According to DFT-HSE06, the (F(O) + Al(Zr)) complex in monoclinic zirconium(IV) oxide [P2₁/c] (charge +1, spin 1/2, on the O site with 3 Zr at a mean 2.09 Å, about C1 symmetry, nucleus: O with 1 Al at 1.93 Å and 3 Zr at 2.24 to 2.77 Å, 2.38 Å from the atom with the most spin) (remark: a lower, rearranged state exists) has a ¹⁷O HFC principal value Aii (lowest in magnitude) of -1.75 MHz, a ¹⁷O HFC principal value Aii (second largest in magnitude) of -2.01 MHz, a largest-magnitude principal value of the ¹⁷O hyperfine tensor of -100 MHz and a core-polarization contribution to the ¹⁷O isotropic hyperfine coupling constant of 28.0 MHz.